{"compound": "AuSnBi", "space_group": "No. 146", "method": "MACE-MPA-0 (machine-learned potential)", "shear modulus (Hill average) [GPa]": 7.61, "Young's modulus (Hill average) [GPa]": 21.57, "elastic constant C11 [GPa]": 50.02, "elastic constant C12 [GPa]": 40.12, "elastic constant C13 [GPa]": 38.84, "elastic constant C33 [GPa]": 58.03}
{"compound": "Nb2VIr5", "space_group": "No. 38", "method": "PET-OMat-S (machine-learned potential)", "shear modulus (Hill average) [GPa]": 135.5, "Young's modulus (Hill average) [GPa]": 348.8, "highest zone-centre vibration of the computed cell [cm⁻¹]": 257.8, "energy of mixing from V3Ir5 and Nb3Ir5 in the Amm2 structure [meV/atom]": -28.66, "Poisson's ratio (Hill average)": 0.287, "longitudinal speed of sound in a polycrystal [km/s]": 5.257}
{"compound": "Ni", "space_group": "No. 225", "measured": "shear modulus 78 GPa (fcc), Young's modulus 207 GPa, C11 247 GPa (fcc, 300 K), C12 147 GPa (cubic, single crystal, 298 K), C44 124.7 GPa (cubic, single crystal, 298 K), Poisson's ratio 0.312 (fcc)", "method": "MACE-MPA-0 (machine-learned potential)", "shear modulus (Hill average) [GPa]": 94.92, "Young's modulus (Hill average) [GPa]": 248.4, "elastic constant C11 [GPa]": 290.1, "elastic constant C12 [GPa]": 179.1, "elastic constant C44 [GPa]": 136.0, "Poisson's ratio (Hill average)": 0.308}
{"compound": "Hf5Zn3", "space_group": "No. 123", "method": "MACE-MPA-0 (machine-learned potential)", "shear modulus (Hill average) [GPa]": 44.03, "Young's modulus (Hill average) [GPa]": 116.9, "elastic constant C11 [GPa]": 165.9, "elastic constant C12 [GPa]": 71.25, "elastic constant C13 [GPa]": 105.3, "elastic constant C33 [GPa]": 120.2}
{"compound": "FeCo5Pd2", "space_group": "P3m1", "method": "EAM (force field)", "shear modulus (Hill average) [GPa]": 55.46, "Young's modulus (Hill average) [GPa]": 150.2, "elastic constant C11 [GPa]": 247.8, "elastic constant C12 [GPa]": 153.3, "elastic constant C13 [GPa]": 114.4, "elastic constant C33 [GPa]": 288.1}
{"compound": "CsRbK4O2Cl2", "space_group": "No. 83", "method": "PBEsol", "shear modulus (Hill average) [GPa]": 11.59, "Young's modulus (Hill average) [GPa]": 29.16, "highest zone-centre vibration of the computed cell [cm⁻¹]": 282.8, "Poisson's ratio (Hill average)": 0.258, "longitudinal speed of sound in a polycrystal [km/s]": 3.565, "transverse speed of sound in a polycrystal [km/s]": 2.037}
{"compound": "RhZn2Ga", "space_group": "No. 194", "method": "PET-OMat-S (machine-learned potential)", "shear modulus (Hill average) [GPa]": 36.42, "Young's modulus (Hill average) [GPa]": 98.44, "elastic constant C11 [GPa]": 177.6, "elastic constant C12 [GPa]": 110.7, "elastic constant C13 [GPa]": 71.66, "elastic constant C33 [GPa]": 147.2}
{"compound": "PdCuIn4", "space_group": "No. 97", "method": "PBEsol", "shear modulus (Hill average) [GPa]": 22.34, "Young's modulus (Hill average) [GPa]": 61.80, "elastic constant C11 [GPa]": 125.0, "elastic constant C12 [GPa]": 70.73, "elastic constant C13 [GPa]": 73.88, "elastic constant C33 [GPa]": 106.8}
{"compound": "Hf2ZrC2N", "space_group": "No. 156", "method": "MACE-MPA-0 (machine-learned potential)", "shear modulus (Hill average) [GPa]": 186.6, "Young's modulus (Hill average) [GPa]": 455.5, "elastic constant C11 [GPa]": 524.9, "elastic constant C12 [GPa]": 151.9, "elastic constant C13 [GPa]": 150.0, "elastic constant C33 [GPa]": 492.0}
{"compound": "Ag2Al2Se3Te", "space_group": "C2", "method": "PET-OMat-S (machine-learned potential)", "shear modulus (Hill average) [GPa]": 17.53, "Young's modulus (Hill average) [GPa]": 46.94, "Poisson's ratio (Hill average)": 0.339}
{"compound": "Na3YCl6", "space_group": "R-3", "method": "PET-MAD-S 1.6+D3(BJ) (machine-learned potential)", "shear modulus (Hill average) [GPa]": 9.68, "Young's modulus (Hill average) [GPa]": 25.54, "elastic constant C11 [GPa]": 30.52, "elastic constant C12 [GPa]": 14.98, "elastic constant C13 [GPa]": 21.47, "elastic constant C33 [GPa]": 42.82}
{"compound": "Li4Sr4Bi3Sb", "space_group": "No. 107", "method": "HSE06", "shear modulus (Hill average) [GPa]": 23.60, "Young's modulus (Hill average) [GPa]": 57.03, "energy of mixing from LiSrBi and LiSrSb in the P4/nmm structure [meV/atom]": 1.275, "Poisson's ratio (Hill average)": 0.208, "longitudinal speed of sound in a polycrystal [km/s]": 3.443, "transverse speed of sound in a polycrystal [km/s]": 2.090}
{"compound": "Pb2Zr3O8", "space_group": "No. 12", "method": "LC-ωPBE", "shear modulus (Hill average) [GPa]": 30.54, "Young's modulus (Hill average) [GPa]": 76.43, "highest zone-centre vibration of the computed cell [cm⁻¹]": 667.2, "Poisson's ratio (Hill average)": 0.251, "longitudinal speed of sound in a polycrystal [km/s]": 3.807, "transverse speed of sound in a polycrystal [km/s]": 2.194}
{"compound": "La2Rh2Ga", "space_group": "No. 64", "method": "SevenNet-l3i5 (machine-learned potential)", "remark": "doubtful: it relaxed to a cell whose proportions differ from the given one's by over 8%", "shear modulus (Hill average) [GPa]": 16.01, "Young's modulus (Hill average) [GPa]": 45.26, "Poisson's ratio (Hill average)": 0.414, "longitudinal speed of sound in a polycrystal [km/s]": 3.630, "transverse speed of sound in a polycrystal [km/s]": 1.392, "elastic Debye temperature [K]": 167.1}
{"compound": "Pd6Au5In", "space_group": "No. 71", "method": "PET-OMat-S (machine-learned potential)", "shear modulus (Hill average) [GPa]": 32.93, "Young's modulus (Hill average) [GPa]": 91.70, "Poisson's ratio (Hill average)": 0.392, "longitudinal speed of sound in a polycrystal [km/s]": 3.599, "transverse speed of sound in a polycrystal [km/s]": 1.515, "elastic Debye temperature [K]": 199.3}
{"compound": "BaSr2Sc2O6", "space_group": "No. 139", "method": "rigid-ion Morse (force field)", "shear modulus (Hill average) [GPa]": 30.21, "Young's modulus (Hill average) [GPa]": 82.33, "elastic constant C11 [GPa]": 148.8, "elastic constant C12 [GPa]": 137.3, "elastic constant C13 [GPa]": 48.62, "elastic constant C33 [GPa]": 150.9}
{"compound": "Ga4Ge2SeS", "space_group": "No. 82", "method": "SevenNet-0 (machine-learned potential)", "shear modulus (Hill average) [GPa]": 10.73, "Young's modulus (Hill average) [GPa]": 29.57, "highest zone-centre vibration of the computed cell [cm⁻¹]": 195.5, "energy of mixing from Ga2GeS and Ga2GeSe in the I-42d structure [meV/atom]": 0.283, "Poisson's ratio (Hill average)": 0.379, "longitudinal speed of sound in a polycrystal [km/s]": 3.421}
{"compound": "Cu2Au7", "space_group": "No. 162", "method": "EAM (force field)", "shear modulus (Hill average) [GPa]": 33.90, "Young's modulus (Hill average) [GPa]": 95.07, "elastic constant C11 [GPa]": 219.1, "elastic constant C12 [GPa]": 140.4, "elastic constant C13 [GPa]": 127.3, "elastic constant C33 [GPa]": 232.5}
{"compound": "ScAu8Ag2", "space_group": "C2/m", "method": "PET-MAD-S 1.6 (machine-learned potential)", "shear modulus (Hill average) [GPa]": 25.23, "Young's modulus (Hill average) [GPa]": 70.20, "Poisson's ratio (Hill average)": 0.391, "longitudinal speed of sound in a polycrystal [km/s]": 3.011, "transverse speed of sound in a polycrystal [km/s]": 1.273, "elastic Debye temperature [K]": 164.1}
{"compound": "Hf4Ni4Al2SbAs", "space_group": "I-4", "method": "PET-OMat-S (machine-learned potential)", "shear modulus (Hill average) [GPa]": 81.97, "Young's modulus (Hill average) [GPa]": 205.5, "highest zone-centre vibration of the computed cell [cm⁻¹]": 324.7, "energy of mixing from Hf2Ni2AlSb and Hf2Ni2AlAs in the I-42d structure [meV/atom]": 7.617, "Poisson's ratio (Hill average)": 0.254, "longitudinal speed of sound in a polycrystal [km/s]": 5.112}
{"compound": "BaEu3H4Cl4", "space_group": "No. 107", "method": "PET-OMat-S (machine-learned potential)", "shear modulus (Hill average) [GPa]": 18.62, "Young's modulus (Hill average) [GPa]": 47.93, "highest zone-centre vibration of the computed cell [cm⁻¹]": 950.1, "energy of mixing from EuHCl and BaHCl in the P4/nmm structure [meV/atom]": 21.67, "Poisson's ratio (Hill average)": 0.287, "longitudinal speed of sound in a polycrystal [km/s]": 3.507}
{"compound": "BaLaAsSe", "space_group": "No. 160", "method": "HSE06", "shear modulus (Hill average) [GPa]": 30.96, "Young's modulus (Hill average) [GPa]": 77.14, "elastic constant C11 [GPa]": 90.67, "elastic constant C12 [GPa]": 27.39, "elastic constant C13 [GPa]": 33.80, "elastic constant C33 [GPa]": 83.70}
{"compound": "Mg2Y3Ag", "space_group": "No. 123", "method": "PET-MAD-S 1.6 (machine-learned potential)", "shear modulus (Hill average) [GPa]": 23.19, "Young's modulus (Hill average) [GPa]": 59.73, "elastic constant C11 [GPa]": 67.18, "elastic constant C12 [GPa]": 39.24, "elastic constant C13 [GPa]": 38.87, "elastic constant C33 [GPa]": 55.52}
{"compound": "Ba4Ti4P7N", "space_group": "No. 121", "method": "MACE-MPA-0 (machine-learned potential)", "shear modulus (Hill average) [GPa]": 17.48, "Young's modulus (Hill average) [GPa]": 47.25, "highest zone-centre vibration of the computed cell [cm⁻¹]": 418.9, "energy of mixing from BaTiN2 and BaTiP2 in the P4/nmm structure [meV/atom]": 50.68, "Poisson's ratio (Hill average)": 0.352, "longitudinal speed of sound in a polycrystal [km/s]": 4.305}
{"compound": "ScInGa2Al3N7", "space_group": "No. 8", "method": "MACE-MPA-0 (machine-learned potential)", "shear modulus (Hill average) [GPa]": 76.91, "Young's modulus (Hill average) [GPa]": 198.7, "highest zone-centre vibration of the computed cell [cm⁻¹]": 745.0, "energy of mixing from ScGa3Al3N7 and ScIn3Al3N7 in the Cm structure [meV/atom]": 0.577, "Poisson's ratio (Hill average)": 0.292, "longitudinal speed of sound in a polycrystal [km/s]": 7.475}
{"compound": "Ag2GeS3", "space_group": "No. 14", "method": "MACE-MPA-0 (machine-learned potential)", "shear modulus (Hill average) [GPa]": 10.75, "Young's modulus (Hill average) [GPa]": 28.03, "Poisson's ratio (Hill average)": 0.304, "longitudinal speed of sound in a polycrystal [km/s]": 2.929, "transverse speed of sound in a polycrystal [km/s]": 1.554, "elastic Debye temperature [K]": 179.4}
{"compound": "Sc2In2GaN5", "space_group": "No. 160", "method": "PET-OMat-S+D3(BJ) (machine-learned potential)", "shear modulus (Hill average) [GPa]": 106.3, "Young's modulus (Hill average) [GPa]": 268.9, "elastic constant C11 [GPa]": 356.6, "elastic constant C12 [GPa]": 128.0, "elastic constant C13 [GPa]": 94.07, "elastic constant C33 [GPa]": 371.6}
{"compound": "Ti3Nb3Rh4Cu4Al2", "space_group": "Fmm2", "method": "PET-OMAD-S (machine-learned potential)", "shear modulus (Hill average) [GPa]": 47.66, "Young's modulus (Hill average) [GPa]": 130.2, "highest zone-centre vibration of the computed cell [cm⁻¹]": 310.1, "energy of mixing from Ti3Rh2Cu2Al and Nb3Rh2Cu2Al in the Pmm2 structure [meV/atom]": -4.093, "Poisson's ratio (Hill average)": 0.366, "longitudinal speed of sound in a polycrystal [km/s]": 5.249}
{"compound": "Bi2Se3", "space_group": "No. 8", "measured": "Bi2Se3 (R-3m): Young's modulus 58.6 GPa (film, polycrystalline, (00l)-textured, nanoindentation)", "method": "rVV10", "shear modulus (Hill average) [GPa]": 17.67, "Young's modulus (Hill average) [GPa]": 45.68, "Poisson's ratio (Hill average)": 0.293}
{"compound": "CuRe2Co3Si3", "space_group": "Amm2", "method": "MACE-MPA-0 (machine-learned potential)", "remark": "doubtful: it relaxed to a cell whose proportions differ from the given one's by over 8%", "shear modulus (Hill average) [GPa]": 77.32, "Young's modulus (Hill average) [GPa]": 207.8, "highest zone-centre vibration of the computed cell [cm⁻¹]": 408.7, "Poisson's ratio (Hill average)": 0.344, "longitudinal speed of sound in a polycrystal [km/s]": 5.492, "transverse speed of sound in a polycrystal [km/s]": 2.680}
{"compound": "InGa2BP4", "space_group": "Pm", "method": "PET-OMAD-S (machine-learned potential)", "shear modulus (Hill average) [GPa]": 47.42, "Young's modulus (Hill average) [GPa]": 120.2, "energy of mixing from Ga3BP4 and In3BP4 in the Pmm2 structure [meV/atom]": 20.52, "Poisson's ratio (Hill average)": 0.268, "Vickers hardness (empirical estimate) [GPa]": 7.160, "longitudinal speed of sound in a polycrystal [km/s]": 5.895}
{"compound": "Y2NiZnO6", "space_group": "No. 148", "method": "CHGNet 0.3.0 (machine-learned potential)", "shear modulus (Hill average) [GPa]": 45.54, "Young's modulus (Hill average) [GPa]": 124.7, "elastic constant C11 [GPa]": 235.5, "elastic constant C12 [GPa]": 159.3, "elastic constant C13 [GPa]": 110.3, "elastic constant C33 [GPa]": 212.9}